Task: estimate the rev-vdW-DF2 result for CHC adsorbed on Sc/Si-terminated ScSi(010) (axes c < a < b).
Answer: nearest-neighbour C_ads–Si_surf distance 1.92 angstrom, nearest-neighbour C_ads–Sc_surf distance 2.29 angstrom, C-C bond length of the adsorbed species 1.40 angstrom and intramolecular C–H bond length of the adsorbed species 1.10 angstrom

Task: estimate the rev-vdW-DF2 result for adsorbed CH$_{3}$C on Ni–Si-terminated NiSi(010) (lattice constants ordered b < a < c).
Answer: nearest-neighbour C_ads–Si_surf distance 1.86 angstrom, nearest-neighbour C_ads–Ni_surf distance 2.15 angstrom, C-C bond length of the adsorbed species 1.52 angstrom and intramolecular C–H bond length of the adsorbed species 1.10 angstrom

Task: estimate the rev-vdW-DF2 result for C$_{2}$H$_{2}$ adsorbed on the Co/Si termination of CoSi$_{2}$(110).
Answer: nearest-neighbour C_ads–Si_surf distance 1.88 angstrom, nearest-neighbour C_ads–Co_surf distance 2.07 angstrom, intramolecular C–H bond length of the adsorbed species 1.10 angstrom and C-C bond length of the adsorbed species 1.41 angstrom

Task: estimate the rev-vdW-DF2 result for CH$_{2}$CHCH on the Si-terminated RhSi(011) surface (MnP type, axes b < a < c) with a precoverage of 10.1 Si per nm² (periodic surface cell of 1.58 square nanometres) (remark: the search may have missed a lower arrangement of the layer).
Answer: nearest-neighbour C_ads–Si_surf distance 1.92 angstrom, largest C-H bond length inside the adsorbate 1.11 angstrom and r$_{max}$(C–C), adsorbate-internal bonds 1.54 angstrom